Calculated properties

RPBE at r²SCAN's lattice run on zinc-blende GaP, nitrogen–vacancy complex (N(P)–Va(P)), defect charge -1, C1 point symmetry finished: N–Ga separation averaged over 4 neighbours of the defect's nitrogen atom (64-site supercell, single-k-point sampling) = 2.062 Å